amorphous InGaZnO4 of low density (5.53 g/cm³), Zn atom (bonded to 4 O; 2.83 Å from the defect) at an O vacancy (charge +2; the missing O was bonded to 1 In, 1 Ga and 2 Zn; nearest metals Ga at 2.4 Å, In at 2.5 Å, Zn at 2.5 Å, Zn at 2.8 Å and Ga at 3.2 Å) | HSE06 on r2SCAN geometries (remark: such values missed their lab check; a learned potential made the glass) | ⁶⁷Zn quadrupole coupling constant (C_Q) -27.7 MHz
amorphous InGaZnO_x (In/Ga/Zn molar ratio 1/3/2), Zn atom (bonded to 5 O; 2.42 Å from the defect) at interstitial H (charge -1; as a hydroxyl; nearest metals Zn at 2.4 Å, In at 2.7 Å, Ga at 2.7 Å, Zn at 2.7 Å and In at 2.8 Å) | HSE06 on r2SCAN geometries (remark: such values missed their lab check; a learned potential made the glass; metals trap two of the electrons, and in HSE06 such forms are almost never as stable as charge +1; includes a lasting rearrangement of the glass) | ⁶⁷Zn quadrupole coupling constant (C_Q) 18.6 MHz
amorphous InGaZnO_x (In/Ga/Zn molar ratio 1/1/4), Zn atom (bonded to 4 O at 1.87 to 2.04 Å), defect-free, melt-quenched sample 3 | LAK on r2SCAN geometries (remark: such values missed their lab check; a learned potential made the glass; the sign means little, as η is near 1) | ⁶⁷Zn quadrupole coupling constant (C_Q) -20.1 MHz
amorphous InGaZnO_x (In/Ga/Zn molar ratio 1/3/6), Zn atom (bonded to 3 O; to 4 O without the defect; 2.89 Å from the defect) at interstitial H (charge +1; as a hydroxyl; nearest metals Zn at 2.4 Å, Zn at 2.5 Å, Zn at 2.6 Å, Zn at 2.8 Å and Zn at 2.9 Å) | DFT-r2SCAN (remark: such values missed their lab check; a learned potential made the glass; includes a lasting rearrangement of the glass) | ⁶⁷Zn quadrupole coupling constant (C_Q) 54.6 MHz | asymmetry parameter η of the electric field gradient tensor 0.37
amorphous InGaZnO_x (In/Ga/Zn molar ratio 5/1/3), Zn atom (bonded to 4 O; 3.89 Å from the defect) at an O vacancy (charge 0; the missing O was bonded to 2 In, 1 Ga and 1 Zn; nearest metals In at 1.6 Å, In at 2.0 Å, Zn at 2.5 Å, Ga at 2.8 Å and Zn at 3.6 Å) | LAK on r2SCAN geometries (remark: such values missed their lab check; a learned potential made the glass) | ⁶⁷Zn quadrupole coupling constant (C_Q) 16.6 MHz
amorphous In-Zn oxide (In:Zn = 1:3), Zn atom (bonded to 4 O; 1.88 Å from the defect) at an O vacancy (charge +2; the missing O was bonded to 1 In and 3 Zn; nearest metals Zn at 1.9 Å, In at 2.6 Å, Zn at 2.7 Å, Zn at 2.7 Å and Zn at 3.1 Å) | LAK on r2SCAN geometries (remark: such values missed their lab check; a learned potential made the glass; the sign means little, as η is near 1) | ⁶⁷Zn quadrupole coupling constant (C_Q) 12.2 MHz
amorphous InGaZnO_x (In/Ga/Zn molar ratio 2/1/3), Zn atom (bonded to 4 O at 1.90 to 2.17 Å), defect-free, melt-quenched sample 1 | LAK on r2SCAN geometries (remark: such values missed their lab check; a learned potential made the glass) | ⁶⁷Zn quadrupole coupling constant (C_Q) 29.2 MHz
amorphous InGaZnO_x (In/Ga/Zn molar ratio 1/1/2), Zn atom (bonded to 4 O; 3.79 Å from the defect) at an O vacancy (charge +2; the missing O was bonded to 1 In and 2 Ga; nearest metals In at 2.2 Å, Ga at 3.0 Å, Ga at 3.0 Å, Zn at 3.1 Å and Ga at 3.4 Å) | HSE06 on r2SCAN geometries (remark: such values missed their lab check; a learned potential made the glass) | ⁶⁷Zn quadrupole coupling constant (C_Q) -26.3 MHz
amorphous InGaZnO_x (In/Ga/Zn molar ratio 2/1/1), Zn atom (bonded to 4 O at 1.87 to 2.30 Å), defect-free, melt-quenched sample 6 | DFT-r2SCAN (remark: such values missed their lab check; a learned potential made the glass; the sign means little, as η is near 1) | ⁶⁷Zn quadrupole coupling constant (C_Q) -37.6 MHz | asymmetry parameter η of the electric field gradient tensor 0.95
amorphous oxide of In and Zn in the atomic ratio 1:2, Zn atom (bonded to 4 O; 3.48 Å from the defect) at an O vacancy holding one H (charge +1; as H on metal; the missing O was bonded to 2 In and 2 Zn; nearest metals Zn at 1.9 Å, In at 2.1 Å, In at 2.3 Å, Zn at 2.9 Å and Zn at 3.5 Å) | DFT-r2SCAN (remark: such values missed their lab check; a learned potential made the glass) | ⁶⁷Zn quadrupole coupling constant (C_Q) -11.6 MHz | asymmetry parameter η of the electric field gradient tensor 0.64
amorphous In-Ga-Zn oxide (In:Ga:Zn = 3:1:2), Zn atom (bonded to 4 O and 1 H; to 5 O without the defect; 1.95 Å from the defect) at an O vacancy holding one H (charge +1; as H on metal; the missing O was bonded to 1 In and 3 Zn; nearest metals Zn at 2.0 Å, In at 2.1 Å, Zn at 2.4 Å, Zn at 2.5 Å and Zn at 3.4 Å) | HSE06 on r2SCAN geometries (remark: such values missed their lab check; a learned potential made the glass; the sign means little, as η is near 1) | ⁶⁷Zn quadrupole coupling constant (C_Q) -10.8 MHz
amorphous InGaZnO_x (In/Ga/Zn molar ratio 5/1/6), Zn atom (bonded to 4 O at 1.97 to 2.06 Å), defect-free, melt-quenched sample 1 | r2SCAN with semicore states (remark: such values missed their lab check; a learned potential made the glass) | ⁶⁷Zn quadrupole coupling constant (C_Q) 34.8 MHz
amorphous InGaZnO_x (In/Ga/Zn molar ratio 4/2/3), Zn atom (bonded to 4 O; 2.39 Å from the defect) at interstitial H (charge -1; as a hydroxyl; nearest metals Zn at 2.4 Å, Ga at 2.5 Å, Zn at 3.0 Å, In at 3.2 Å and Ga at 3.3 Å) | HSE06 on r2SCAN geometries (remark: such values missed their lab check; a learned potential made the glass; it may ionize in a larger cell; metals trap two of the electrons, and in HSE06 such forms are almost never as stable as charge +1; includes a lasting rearrangement of the glass) | ⁶⁷Zn quadrupole coupling constant (C_Q) 11.8 MHz